First-principles data

crystal & case & functional & remark & average first-shell distance around tellurium [angstrom] & Te displacement from the substitutional site [angstrom] & average nearest-neighbor distance of the replaced atom in the undoped crystal [angstrom] \\
\hline
P-4m2 phase of Si$_{3}$Ge with tellurium substituted for 3.12% of its germanium atoms (3.8×10²⁰ dopants per cm³) & ordered alloy, periodic neutral dopants on -42m-symmetry sites, pristine r2SCAN cell & r²SCAN & not checked against measurements & 2.654 & 0.00 & 2.396 \\
P-4m2 phase of Si$_{3}$Ge with tellurium substituted for 1.56% of its germanium atoms (1.9×10²⁰ dopants per cm³) & ordered alloy, periodic neutral dopants on -42m-symmetry sites, pristine r2SCAN cell & r²SCAN & not checked against measurements & 2.669 & 0.00 & 2.396 \\